Calculated properties

HSE06 on r2SCAN geometries run on amorphous InGaZnO4 generated with a cooling rate of 270 K/ps, O atom (bonded to 1 In, 1 Ga and 1 Zn; 2.61 Å from the defect) at interstitial H (charge -1; as H on metal; nearest metals Ga at 1.7 Å, Zn at 1.8 Å, Zn at 2.6 Å, In at 3.0 Å and Ga at 3.1 Å) (remark: such values missed their lab check; a learned potential made the glass; usually not the lowest form at this charge) finished: C_Q(¹⁷O) = 5.41 MHz